DFT-r2SCAN gives a Sc-for-Si substitution in 4H-carborundum (P6_3mc) (Wyckoff 2a site, 4-fold coordinated by C, mean neighbour distance 1.88 Å) a nearest-neighbour distance d_NN of Sc (neighbour: C), charge 0 of 2.10 angstrom and a Sc displacement from the ideal lattice site, charge state 0 of 0.14 angstrom.